DFT results

r2SCAN predicts that the (100) surface of Pd7In (I4/mmm) (3.9 Å film) has an average distance from each atom to its closest neighbor of 2.737 angstrom, a z<sub>max</sub> − z<sub>min</sub> of the slab's atomic positions of 2.000 angstrom and a minimum atomic pair distance r<sub>min</sub> of 2.710 angstrom. PBEsol predicts that a ZnInGa(001) slab (C2/m) (t<sub>film</sub> = 17.9 Å) has an average distance from each atom to its closest neighbor of 2.647 angstrom, a z<sub>max</sub> − z<sub>min</sub> of the slab's atomic positions of 16.43 angstrom and a minimum atomic pair distance r<sub>min</sub> of 2.549 angstrom. r2SCAN gives an Ag<sub>3</sub>AsSe<sub>4</sub>(100) slab (Pmn2<sub>1</sub>) (t<sub>film</sub> = 11.9 Å) an average distance from each atom to its closest neighbor of 2.460 angstrom, a z<sub>max</sub> − z<sub>min</sub> of the slab's atomic positions of 11.54 angstrom and a minimum atomic pair distance r<sub>min</sub> of 2.341 angstrom. HSE06 predicts that a Mg<sub>3</sub>MnO<sub>4</sub>(100) slab (I4/mmm) (t<sub>film</sub> = 8.5 Å) (remark: not the ground state) has an average distance from each atom to its closest neighbor of 2.098 angstrom, a z<sub>max</sub> − z<sub>min</sub> of the slab's atomic positions of 6.526 angstrom and a minimum atomic pair distance r<sub>min</sub> of 2.070 angstrom. r2SCAN gives a Ta<sub>2</sub>Co<sub>3</sub>Au<sub>2</sub>(0001) slab (R-3m) (t<sub>film</sub> = 13.3 Å) (remark: doubtful) an average distance from each atom to its closest neighbor of 2.516 angstrom, a z<sub>max</sub> − z<sub>min</sub> of the slab's atomic positions of 11.98 angstrom and a minimum atomic pair distance r<sub>min</sub> of 2.404 angstrom. r2SCAN gives a Mg<sub>2</sub>La<sub>8</sub>In(001) slab (C2/m) (t<sub>film</sub> = 15.2 Å) an average distance from each atom to its closest neighbor of 3.359 angstrom, a z<sub>max</sub> − z<sub>min</sub> of the slab's atomic positions of 13.64 angstrom and a minimum atomic pair distance r<sub>min</sub> of 3.242 angstrom. PBEsol predicts that the (001) surface of MgSe2 (C2/m) (9.7 Å film) has an average distance from each atom to its closest neighbor of 2.544 angstrom, a z<sub>max</sub> − z<sub>min</sub> of the slab's atomic positions of 7.265 angstrom and a minimum atomic pair distance r<sub>min</sub> of 2.484 angstrom. r2SCAN predicts that the (11-20) surface of BaZn2Sb2 (P-3m1) (9.1 Å film) has an average distance from each atom to its closest neighbor of 2.813 angstrom, a z<sub>max</sub> − z<sub>min</sub> of the slab's atomic positions of 7.136 angstrom and a minimum atomic pair distance r<sub>min</sub> of 2.626 angstrom. r2SCAN gives a (11-20) slab of thallium hexafluorogermanate (Tl<sub>2</sub>GeF<sub>6</sub>) (P-3m1) (t<sub>film</sub> = 11.6 Å) an average distance from each atom to its closest neighbor of 2.020 angstrom, a z<sub>max</sub> − z<sub>min</sub> of the slab's atomic positions of 10.96 angstrom and a minimum atomic pair distance r<sub>min</sub> of 1.774 angstrom. HSE06 gives a Tl<sub>5</sub>BiTe<sub>4</sub>(010) slab (C2/m) (t<sub>film</sub> = 9.0 Å) an average distance from each atom to its closest neighbor of 3.108 angstrom, a z<sub>max</sub> − z<sub>min</sub> of the slab's atomic positions of 7.488 angstrom and a minimum atomic pair distance r<sub>min</sub> of 2.874 angstrom. r2SCAN gives the (100) surface of Sr2MnO3Cl (P4/nmm) (5.8 Å film) an average distance from each atom to its closest neighbor of 2.223 angstrom, a z<sub>max</sub> − z<sub>min</sub> of the slab's atomic positions of 4.171 angstrom and a minimum atomic pair distance r<sub>min</sub> of 1.847 angstrom. HSE06 gives the (10-10) surface of BaHfS3 (R-3c) (8.1 Å film) an average distance from each atom to its closest neighbor of 2.516 angstrom, a z<sub>max</sub> − z<sub>min</sub> of the slab's atomic positions of 7.983 angstrom and a minimum atomic pair distance r<sub>min</sub> of 2.315 angstrom. r2SCAN gives the (10-11) surface of HfV6Sn6 (P6/mmm) (8.3 Å film) an average distance from each atom to its closest neighbor of 2.621 angstrom, a z<sub>max</sub> − z<sub>min</sub> of the slab's atomic positions of 7.175 angstrom and a minimum atomic pair distance r<sub>min</sub> of 2.353 angstrom. r2SCAN gives a Sc<sub>3</sub>Pd<sub>2</sub>Ni(10-10) slab (P-3m1) (t<sub>film</sub> = 3.9 Å) an average distance from each atom to its closest neighbor of 2.524 angstrom, a z<sub>max</sub> − z<sub>min</sub> of the slab's atomic positions of 3.033 angstrom and a minimum atomic pair distance r<sub>min</sub> of 2.424 angstrom. r2SCAN gives an YPt<sub>5</sub>Al<sub>2</sub>(100) slab (I4/mmm) (t<sub>film</sub> = 4.1 Å) an average distance from each atom to its closest neighbor of 2.577 angstrom, a z<sub>max</sub> − z<sub>min</sub> of the slab's atomic positions of 2.396 angstrom and a minimum atomic pair distance r<sub>min</sub> of 2.519 angstrom. HSE06 gives a SrSn<sub>2</sub>Se<sub>3</sub>(110) slab (Pmc2<sub>1</sub>) (t<sub>film</sub> = 11.3 Å) an average distance from each atom to its closest neighbor of 2.781 angstrom, a z<sub>max</sub> − z<sub>min</sub> of the slab's atomic positions of 11.49 angstrom and a minimum atomic pair distance r<sub>min</sub> of 2.633 angstrom. PBEsol gives a thin film exposing the (100) face of TiIrAl<sub>2</sub> (~8 Å thick, outermost Al replaced by Si) an average distance from each atom to its closest neighbor of 2.482 angstrom, a geometric thickness (center to center of the outermost atoms) of 6.157 angstrom and a substituent–host nearest-neighbor distance in the film of 2.392 angstrom. PBEsol predicts that a thin film exposing the (101) face of IrAuSn<sub>4</sub> (~11 Å thick ({111} of the parent cubic lattice), outermost Sn replaced by In) has an average distance from each atom to its closest neighbor of 2.742 angstrom, a geometric thickness (center to center of the outermost atoms) of 9.432 angstrom and a substituent–host nearest-neighbor distance in the film of 2.770 angstrom. HSE06 gives a BaLaNO(010) slab (Pca2<sub>1</sub>) (t<sub>film</sub> = 8.6 Å) an average distance from each atom to its closest neighbor of 2.385 angstrom, a z<sub>max</sub> − z<sub>min</sub> of the slab's atomic positions of 6.274 angstrom and a minimum atomic pair distance r<sub>min</sub> of 2.324 angstrom. r2SCAN predicts that a HfZr<sub>2</sub>Rh<sub>2</sub>NiAl<sub>3</sub>(010) slab (Amm2) (t<sub>film</sub> = 12.1 Å) has an average distance from each atom to its closest neighbor of 2.578 angstrom, a z<sub>max</sub> − z<sub>min</sub> of the slab's atomic positions of 10.58 angstrom and a minimum atomic pair distance r<sub>min</sub> of 2.453 angstrom. r2SCAN predicts that a Mn<sub>2</sub>ZnC(10-10) slab (P6<sub>3</sub>/mmc) (t<sub>film</sub> = 4.9 Å) has an average distance from each atom to its closest neighbor of 2.094 angstrom, a z<sub>max</sub> − z<sub>min</sub> of the slab's atomic positions of 5.756 angstrom and a minimum atomic pair distance r<sub>min</sub> of 1.943 angstrom. r2SCAN gives a VPt(101) slab (P4/mmm) (t<sub>film</sub> = 15.4 Å) an average distance from each atom to its closest neighbor of 2.634 angstrom, a z<sub>max</sub> − z<sub>min</sub> of the slab's atomic positions of 13.21 angstrom and a minimum atomic pair distance r<sub>min</sub> of 2.579 angstrom. r2SCAN gives an ordered Cd<sub>0.2</sub>Hg<sub>0.8</sub>S<sub>0.2</sub>Se<sub>0.8</sub>(100) slab (I-4m2) (t<sub>film</sub> = 4.3 Å) an average distance from each atom to its closest neighbor of 2.556 angstrom, a z<sub>max</sub> − z<sub>min</sub> of the slab's atomic positions of 2.849 angstrom and a minimum atomic pair distance r<sub>min</sub> of 2.471 angstrom. PBEsol gives a thin film exposing the (110) face of Mg<sub>2</sub>Cr<sub>2</sub>O<sub>7</sub> (around 15 Å in thickness, indices relative to the ordered structure's axes, outermost O exchanged for S) an average distance from each atom to its closest neighbor of 1.798 angstrom, a geometric thickness (center to center of the outermost atoms) of 15.39 angstrom and a substituent–host nearest-neighbor distance in the film of 2.078 angstrom. HSE06 predicts that an ordered Cd<sub>0.8</sub>Zn<sub>0.2</sub>Se<sub>0.2</sub>Te<sub>0.8</sub>(010) slab (Cm) (t<sub>film</sub> = 4.5 Å) has an average distance from each atom to its closest neighbor of 2.626 angstrom, a z<sub>max</sub> − z<sub>min</sub> of the slab's atomic positions of 3.128 angstrom and a minimum atomic pair distance r<sub>min</sub> of 2.417 angstrom. HSE06 gives the (100) surface of Rb2MgCl2I2 (I4/mmm) (12.7 Å film) an average distance from each atom to its closest neighbor of 2.889 angstrom, a z<sub>max</sub> − z<sub>min</sub> of the slab's atomic positions of 10.83 angstrom and a minimum atomic pair distance r<sub>min</sub> of 2.453 angstrom. r2SCAN gives a RhInBi(110) slab (F-43m) (t<sub>film</sub> = 11.4 Å) an average distance from each atom to its closest neighbor of 2.740 angstrom, a z<sub>max</sub> − z<sub>min</sub> of the slab's atomic positions of 9.436 angstrom and a minimum atomic pair distance r<sub>min</sub> of 2.644 angstrom. PBEsol predicts that a CrCo<sub>5</sub>(100) slab (C2/m) (t<sub>film</sub> = 14.7 Å) (remark: doubtful) has an average distance from each atom to its closest neighbor of 2.396 angstrom, a z<sub>max</sub> − z<sub>min</sub> of the slab's atomic positions of 13.28 angstrom and a minimum atomic pair distance r<sub>min</sub> of 2.352 angstrom. r2SCAN gives the (11$\bar{2}$0) trigonal C1 N3 Nb3 W1 surface (P3m1) (thickness t = 7.3 Å) an average distance from each atom to its closest neighbor of 2.124 angstrom, a z<sub>max</sub> − z<sub>min</sub> of the slab's atomic positions of 5.815 angstrom and a minimum atomic pair distance r<sub>min</sub> of 2.010 angstrom. PBEsol predicts that a CaAgAsO<sub>4</sub>(100) slab (I-4) (t<sub>film</sub> = 11.1 Å) has an average distance from each atom to its closest neighbor of 1.851 angstrom, a z<sub>max</sub> − z<sub>min</sub> of the slab's atomic positions of 10.98 angstrom and a minimum atomic pair distance r<sub>min</sub> of 1.691 angstrom. r2SCAN gives a Sc<sub>2</sub>SbS(001) slab (Pnma) (t<sub>film</sub> = 13.1 Å) an average distance from each atom to its closest neighbor of 2.577 angstrom, a z<sub>max</sub> − z<sub>min</sub> of the slab's atomic positions of 12.20 angstrom and a minimum atomic pair distance r<sub>min</sub> of 2.372 angstrom. PBEsol predicts that a La<sub>2</sub>Ni(110) slab (C2/m) (t<sub>film</sub> = 7.0 Å) (remark: doubtful: the cells may differ in a second way, such as a distortion that only some of them made, so their differences needn't come from the stated change) has an average distance from each atom to its closest neighbor of 2.595 angstrom, a z<sub>max</sub> − z<sub>min</sub> of the slab's atomic positions of 5.424 angstrom and a minimum atomic pair distance r<sub>min</sub> of 2.441 angstrom.